With r²SCAN+rVV10, we obtain for PbGd2I2 (P-3m1) an electric field gradient Vzz at I of -2.80 ×10²¹ V/m², an EFG asymmetry parameter η at the I site of 0.00, an absolute value of the nuclear quadrupole coupling constant of iodine of 46.6 MHz and a highest ν_NQR(I) of 14.0 MHz. With r²SCAN, we obtain for Sr6AgAl (No. 139) a mean Bader charge on strontium atoms of 0.63 e, a mean Bader charge on silver atoms of -1.66 e and a mean Bader charge on aluminum atoms of -2.10 e. With r²SCAN+rVV10, we obtain for Li2BaGeSe3S (No. 8) an absolute value of the nuclear quadrupole coupling constant of barium of 13.3 MHz, a highest ν_NQR(Ba) of 6.75 MHz, an electric field gradient Vzz at Ge of -1.13 ×10²¹ V/m², an EFG asymmetry parameter η at the Ge site of 0.12, an absolute value of the nuclear quadrupole coupling constant of germanium of 5.36 MHz and a highest ν_NQR(Ge) of 0.892 MHz. With r²SCAN+U, we obtain for V4O7F5 (No. 1) an energy above the convex hull of 41 meV/atom and a theoretical density of 3.48 g/cm^3.